{"compound": "gaseous HfI4⁺", "system": "doublet, cation of: hafnium tetraiodide", "method": "ωB97X-D3(BJ)", "Hirshfeld charge on Hf [e]": 0.49, "lowest I Hirshfeld atomic charge [e]": 0.04, "most positive Hirshfeld charge on a single I atom [e]": 0.21, "Hirshfeld spin population on the Hf atom": -0.01, "lowest Hirshfeld spin population among the iodine atoms": 0.01, "maximum Hirshfeld atomic spin population for I": 0.50}
{"compound": "gaseous HfCl3(OPh)⁺", "system": "doublet, cation of: trichloro(phenoxo)hafnium", "method": "ωB97X-D3(BJ)", "Hirshfeld charge on Hf [e]": 0.78, "Hirshfeld net atomic charge on each chlorine [e]": -0.11, "Hirshfeld charge on the phenoxo ligand [e]": 0.57, "Hirshfeld spin population on the Hf atom": 0.02, "spin population (Hirshfeld) of each chlorine atom": 0.01, "Hirshfeld spin population on the phenoxo ligand": 0.98}
{"compound": "gaseous HfCl(NMe2)⁻", "system": "doublet, anion of: chloro(dimethylamido)hafnium", "method": "ωB97X-D3(BJ)", "Hirshfeld charge on Hf [e]": -0.18, "Hirshfeld charge on Cl [e]": -0.40, "q_Hirshfeld(NMe2) [e]": -0.42, "Hirshfeld spin population on the Hf atom": 0.97, "Hirshfeld spin population on the Cl atom": 0.01, "Hirshfeld spin density on the NMe2 ligand": 0.02}
{"compound": "gaseous HfMeCl2⁺", "system": "singlet, cation of: dichloro(methyl)hafnium", "method": "ωB97X-D3(BJ)", "Hirshfeld charge on Hf [e]": 1.10, "total Hirshfeld charge of the methyl group [e]": -0.02, "Hirshfeld net atomic charge on each chlorine [e]": -0.04}